DFT results

r²SCAN run on La2Pt2Ag3 (#12) finished: Ag 4d electron count per atom (filled states) = 9.8, occupied Ag 4d band centre relative to E_F = -5.00 eV
r²SCAN run on SrNiSi (#14) finished: unscreened Drude plasma frequency ħω_p = 2.40 eV, minimum unscreened plasma energy over polarizations = 1.75 eV, lowest plasmon energy ħω_pl = 12.92 eV, solar absorptance α_s (opaque) = 49 %, daylight transmission at 10 nm thickness = 35 %, width of the hyperbolic region = 0.00 eV
r2SCAN+rVV10 run on C12H12CoN4O4 (#15) finished: largest sphere-integrated spin magnetic moment = 2.57 Bohr magnetons
r2SCAN+rVV10 run on C38H30Cl2O2P2Ru (#2) finished: magnitude of e²qQ/h at the Cl site = 42.6 MHz, highest Cl NQR frequency = 21.3 MHz
r²SCAN run on Ba2Pd4GaSn3 (P-4m2) finished: mean Bader atomic volume of barium = 26.0 Å^3, mean Bader atomic volume of palladium = 23.8 Å^3, mean Bader atomic volume of gallium = 19.2 Å^3, mean Bader atomic volume of tin = 23.9 Å^3
r²SCAN run on NH4GdP4O12 (C2/c) finished: principal component of the electric field gradient at the nitrogen site = 0.42 ×10²¹ V/m², N-site field-gradient asymmetry parameter = 0.65, magnitude of e²qQ/h at the N site = 0.208 MHz, highest N NQR frequency = 0.190 MHz, principal component of the electric field gradient at the gadolinium site = -4.73 ×10²¹ V/m², Gd-site field-gradient asymmetry parameter = 0.96
r2SCAN+rVV10 run on Sr5PbBr12 (C2/m) finished: theoretical band gap in the presence of spin-orbit coupling = 3.60 eV
r²SCAN run on NiPt3Cu2 (#123) finished: total DOS at the Fermi energy calculated with SOC = 0.75 per eV per atom, E_coh with spin-orbit coupling = 4.77 eV/atom
r²SCAN run on Mg3Al11 (#71) finished: width of the hyperbolic region = 0.00 eV, average interband contribution to Im(ε) in the 800–2500 nm range = 80
r²SCAN run on Yb2MgIrO6 (#148) finished: net magnetization = 0.30 μ_B/atom
r²SCAN run on SrLa7 (#71) finished: enthalpy of formation = 0.03 eV/atom
r²SCAN run on Y2AgGe3 (#69) finished: unscreened Drude plasma frequency ħω_p = 2.84 eV, minimum unscreened plasma energy over polarizations = 2.61 eV, lowest plasmon energy ħω_pl = 15.15 eV, solar absorptance α_s (opaque) = 46 %, daylight transmission at 10 nm thickness = 20 %, width of the hyperbolic region = 0.00 eV
r²SCAN run on Ag3Sn (#225) finished: Ag 4d electron count per atom (filled states) = 9.8, occupied Ag 4d band centre relative to E_F = -5.17 eV, Sn 5s electron count per atom (filled states) = 1.7, occupied Sn 5s band centre relative to E_F = -7.55 eV, Sn 5p electron count per atom (filled states) = 3.3, occupied Sn 5p band centre relative to E_F = -3.35 eV
r²SCAN run on PrSiAs3 (#33) finished: mean Bader atomic volume of praseodymium = 21.0 Å^3, mean Bader atomic volume of silicon = 12.3 Å^3, mean Bader atomic volume of arsenic = 28.4 Å^3
r2SCAN+rVV10 run on SrTe (#194) finished: distance between the nearest strontium and tellurium atoms = 3.35 Å
r²SCAN run on Y4InGa3 (Pmm2) finished: normalized volume derivative of the magnetic moment, (V/M)(dM/dV) = -0.34, K = 69.1 GPa
r2SCAN+rVV10 run on AsHSe2 (#2) finished: energy separation ΔE to the next valence band = 0.18 eV
r2SCAN+rVV10 run on NaLi2Tl3Br6 (#12) finished: magnitude of e²qQ/h at the Li site = 0.034 MHz, highest Li NQR frequency = 0.018 MHz
r²SCAN run on AcPuO5H (#15) finished: hole effective mass m_h* at 2° from [001] = 8.2 m0, b-axis hole mass m_h,b = 35 m0
r²SCAN run on CoIr3 (#123) (remark: metallic, and in good metals electrons carry most of the heat) finished: bulk/shear modulus ratio = 1.64, longitudinal sound velocity = 5.44 km/s, transverse acoustic velocity = 3.15 km/s, mean sound velocity v_m = 3.50 km/s, T_D = 438 K, minimum phonon thermal conductivity = 1.2 W/m·K
r²SCAN run on YZr2N3 (#164) finished: Y 4d PDOS at E_F (states/eV/Y atom) = 0.29, Zr 4d PDOS at E_F (states/eV/Zr atom) = 0.48, N 2p PDOS at E_F (states/eV/N atom) = 0.085
r²SCAN run on Ru5Ir (#8) finished: plasma energy = 8.04 eV, root mean square (RMS) electron velocity on the Fermi surface = 6.63 ×10⁵ m/s, ρλ = 5.22 ×10⁻¹⁶ Ω m², min. plasma freq. = 7.50 eV, maximum plasma energy ħω_p = 8.36 eV, ρ_0λ along the best axis = 4.60 ×10⁻¹⁶ Ω m²
r²SCAN run on LiAg3Te2 (#12) finished: theoretical energy gap = 0.47 eV
r²SCAN run on Ti3Ni4Ge2Si2 (#71) finished: distance between the nearest nickel and silicon atoms = 2.29 Å, distance between the nearest nickel and germanium atoms = 2.32 Å, distance between the nearest titanium and silicon atoms = 2.62 Å, distance between the nearest titanium and nickel atoms = 2.68 Å
r²SCAN run on Hf2Zn2Al (#127) finished: R(450 nm) = 54 %, R(550 nm) = 52 %, R(633 nm) = 55 %, R(650 nm) = 57 %
r2SCAN+U run on CaCrSi2O6 (#61) finished: mean Bader atomic volume of calcium = 11.2 Å^3, mean Bader atomic volume of chromium = 12.2 Å^3, mean Bader atomic volume of silicon = 2.9 Å^3, mean Bader atomic volume of oxygen = 15.8 Å^3
HSE run on Ba2Ir3O8 (#12) finished: theoretical minimum vertical gap between the valence and conduction bands = 1.39 eV
r²SCAN run on LaCrS3 (Pnma) finished: b-axis hole mass m_h,b = 0.36 m0, hole effective mass along the a axis = 0.44 m0, hole effective mass along c = 1.7 m0
r2SCAN+rVV10 run on KHg2InSe4 (#23) finished: enthalpy of formation = -0.66 eV/atom
r²SCAN run on Y4Co2Sn5 (C2/m) finished: normalized volume derivative of the magnetic moment, (V/M)(dM/dV) = 1.68, K = 72.1 GPa
r²SCAN run on CaGe4O9 (#5) finished: hole effective mass m_h* at 4° from [001] = 3.9 m0, valence-band hole effective mass at an angle of 4° to the reciprocal axis a* = 20 m0, b-axis hole mass m_h,b = 24 m0
r²SCAN run on Sr3Cu4Sn4 (#217) finished: wavelength of the reflectance dip = 410 nm, reflectivity at the dip = 45 %